Calculated properties

We ran PBEsol ΔSCF on r2SCAN+rVV10 geometries on a Si atom (bonded to 3 H, and to Ti of the surface) of intact adsorbed SiH4 on bare, unpassivated (001) surface of the C54 polymorph of TiSi2 (surface coverage 0.64 nm⁻²) (remark: its lab check passed, but had no case like this; the thin slab distorts; the surface is metastable, as it has a lower form) and found that its binding energy of the Si 2p3/2 photoemission line (zero at the Fermi level, calibrated using one measured line) is 99.96 eV and its ΔEB(Si 2p3/2) relative to the substrate line is 0.80 eV.

When a surface Si atom (bonded to 3 Co and Si, and to F of the adsorbate; level with the adsorbate-free surface's top heavy atom) beside reacted MoF6 (split into F4Mo (on Co and Si) and 2 × F (on Si)) on bare CoSi2(111) slab whose topmost trilayer is Si–Co–Si (surface coverage 0.91 nm⁻²) is calculated with PBEsol ΔSCF on r2SCAN+rVV10 geometries (remark: its lab check passed, but had no case like this; other products may be lower), the binding energy of the Si 2p3/2 photoemission line (zero at the Fermi level, calibrated using one measured line) is 100.09 eV and the ΔEB(Si 2p3/2) relative to the substrate line is 0.51 eV.

We ran PBEsol ΔSCF on r2SCAN+rVV10 geometries on a surface Si atom (bonded to 3 Si, and to O of the adsorbate; 0.4 Å below the adsorbate-free surface's top heavy atom) beside intact adsorbed Cr(CO)6 on clean Si(100)-p(2×2) with buckled dimers (surface coverage 0.85 nm⁻²) (remark: its lab check passed, but had no case like this; less sure, as electrons probably drifted into a level that the hole pulls down) and found that its silicon 2p3/2 ionisation energy referred to the adsorbate-free surface's vacuum level after calibration against a single measured line is 105.32 eV and its ΔEB(Si 2p3/2) relative to the substrate line is 0.98 eV.

We ran HSE06 ΔSCF on r2SCAN+rVV10 geometries on a surface Si atom (bonded to 3 O, and to F of the adsorbate; 1.5 Å below the adsorbate-free surface's top heavy atom) beside reacted F2 (split into 2 × F (on Si)) on amorphous SiO2 after drying, with 1.4 free OH/nm² and exposed, strained Si centers (surface coverage 0.69 nm⁻²) (remark: its lab check passed, but had no case like this; one small patch, and a learned potential made the glass; the surface is metastable, as it has a lower form; other products may be lower) and found that its silicon 2p3/2 ionisation energy referred to the adsorbate-free surface's vacuum level after calibration against a single measured line is 109.63 eV and its ΔEB(Si 2p3/2) relative to the substrate line is 0.78 eV.

We ran PBEsol ΔSCF on r2SCAN+rVV10 geometries on a Si atom (in Cl2Si; bonded to 2 Cl, and to 3 Ru of the surface) of reacted SiH2Cl2 (split into Cl2Si (on Ru) and 2 × H (on Ru)) on pristine Ru(0001) (surface coverage 0.99 nm⁻²) (remark: its lab check passed, but had no case like this; other products may be lower) and found that its binding energy of the Si 2p3/2 photoemission line (zero at the Fermi level, calibrated using one measured line) is 100.27 eV.

We ran r2SCAN ΔSCF on r2SCAN+rVV10 geometries on a Si atom (bonded to O and 3 C) of gaseous methoxytrimethylsilane (SiMe3(OMe)) (one molecule in free space) and found that its binding energy Eb of the silicon 2p3/2 level with respect to the vacuum level on a scale anchored to one measured peak is 106.32 eV, its EB(Si 2p3/2) − EB(Si 2p3/2 of Si bonded to 4 H in gas-phase SiH4) is -0.78 eV, its Si 2p3/2 XPS shift due to initial-state effects, relative to Si with 4 bonded H neighbors in SiH4 vapor is -0.34 eV and its Si 2p3/2 BE shift due to final-state effects, referenced to Si with 4 bonded H neighbors in SiH4 vapor is -0.44 eV.

When a surface Si atom (bonded to 5 N, and to F of the adsorbate; 3.0 Å below the adsorbate-free surface's top heavy atom) beside reacted NF3 (split into N2 (with N from the slab, with no bond to the surface), 2 × F (on Si) and HF (with H from the slab, with no bond to the surface)) on amorphous Si3N4 with 4.3 NH2 and 4.3 NH per nm² (coverage 0.86 per nm²) is calculated with r2SCAN ΔSCF on r2SCAN+rVV10 geometries (remark: its lab check passed, but had no case like this; one small patch, and a learned potential made the glass; the surface is metastable, as it has a lower form; other products may be lower), the silicon 2p3/2 ionisation energy referred to the adsorbate-free surface's vacuum level after calibration against a single measured line is 105.71 eV, the ΔEB(Si 2p3/2) relative to the substrate line is 0.47 eV, the initial-state contribution to the Si 2p3/2 core-level shift relative to the substrate peak is 0.45 eV and the Si 2p3/2 XPS shift due to final-state effects, measured from the substrate's own peak is 0.02 eV.

We ran r2SCAN ΔSCF on r2SCAN+rVV10 geometries on a Si atom (in C6H18N3Si; bonded to 3 N, and to Ir of the surface) of reacted SiH(NMe2)3 (split into C6H18N3Si (on Ir) and H (on Ir)) on pristine Ir(111) (surface coverage 0.98 nm⁻²) (remark: its lab check passed, but had no case like this; other products may be lower) and found that its binding energy of the Si 2p3/2 photoemission line (zero at the Fermi level, calibrated using one measured line) is 100.92 eV.

When a Si atom (in Cl5Si2; bonded to 2 Cl and Si, and to Ni of the surface) of reacted Si2Cl6 (split into Cl5Si2 (on Ni) and Cl (on Al and Ni)) on clean (110) surface of NiAl (surface coverage 1.08 nm⁻²) is calculated with r2SCAN ΔSCF on r2SCAN+rVV10 geometries (remark: its lab check passed, but had no case like this; other products may be lower), the binding energy of the Si 2p3/2 photoemission line (zero at the Fermi level, calibrated using one measured line) is 100.99 eV.

When a surface Si atom (bonded to 4 Ni and Si, and to O of the adsorbate; 0.1 Å above the adsorbate-free surface's top heavy atom; one of 2 alike) beside reacted acetic acid (split into C2H3O (on Ni and Si) and OH (on Si)) on clean (010)-oriented NiSi surface (Pnma convention, b shorter than a and c) (surface coverage 0.89 nm⁻²) is calculated with RPBE ΔSCF on r2SCAN+rVV10 geometries (remark: its lab check passed, but had no case like this; the thin slab distorts; the surface is metastable, as it has a lower form; other products may be lower), the binding energy of the Si 2p3/2 photoemission line (zero at the Fermi level, calibrated using one measured line) is 99.80 eV and the ΔEB(Si 2p3/2) relative to the substrate line is 0.13 eV.

When a surface Si atom (bonded to H, Si and Ge, and to Br of the adsorbate; level with the adsorbate-free surface's top heavy atom) beside reacted Br2 (split into Br (on Ge) and Br (on Si)) on Si0.5Ge0.5(100)-2×1 with 1 ML of H (one on every dimer atom) (surface coverage 0.82 nm⁻²) is calculated with HSE06 ΔSCF on r2SCAN+rVV10 geometries (remark: its lab check passed, but had no case like this; one random arrangement of the alloy; other products may be lower), the silicon 2p3/2 ionisation energy referred to the adsorbate-free surface's vacuum level after calibration against a single measured line is 104.95 eV and the ΔEB(Si 2p3/2) relative to the substrate line is 0.95 eV.

We ran r2SCAN ΔSCF on r2SCAN+rVV10 geometries on a Si atom (in Cl5Si2; bonded to 2 Cl and Si, and to O of the surface) of the adsorbed product of the step O-H* + Si2Cl6 → O-Si(SiCl3)Cl2* + HCl (SiCl3 = trichlorosilyl) on a-InGaZnO4 (6.9 OH/nm²) (surface coverage 0.86 nm⁻²) (remark: its lab check passed, but had no case like this; one small patch, and a learned potential made the glass; the surface is metastable, as it has a lower form; the product may have lower forms) and found that its silicon 2p3/2 ionisation energy referred to the adsorbate-free surface's vacuum level after calibration against a single measured line is 107.41 eV.

When a Si atom (bonded to O and 3 C) of intact adsorbed SiMe3(OEt) on a-HfO2 (6.7 OH/nm²) (surface coverage 0.84 nm⁻²) is calculated with PBEsol ΔSCF on r2SCAN+rVV10 geometries (remark: its lab check passed, but had no case like this; one small patch, and a learned potential made the glass), the silicon 2p3/2 ionisation energy referred to the adsorbate-free surface's vacuum level after calibration against a single measured line is 105.72 eV.

We ran PBEsol ΔSCF on r2SCAN+rVV10 geometries on a Si atom (bonded to 3 H and N; one of 3 alike) of intact adsorbed trisilylamine on amorphous Al2O3 bearing 7.2 fluorine atoms per square nanometer (surface coverage 0.90 nm⁻²) (remark: its lab check passed, but had no case like this; one small patch, and a learned potential made the glass; the surface is metastable, as it has a lower form) and found that its silicon 2p3/2 ionisation energy referred to the adsorbate-free surface's vacuum level after calibration against a single measured line is 107.78 eV.